formula, symmetry, system, method, remark, ⁶⁷Zn Fermi contact parameter a [MHz], b(⁶⁷Zn) (hyperfine convention A∥ = a + 2b) [MHz]
wurtzite ZnO, "P6_3mc, hexagonal", "Li incorporated on the Zn sublattice neighboring Na incorporated on the Zn sublattice, charge -1, spin 1/2, about C1 symmetry, nucleus: Zn with 4 O at 1.94 to 2.01 Å, 2.01 Å from the atom with the most spin", PBEsol on HSE06 geometries, the isotropic part lacks core polarization, -13.3, 2.52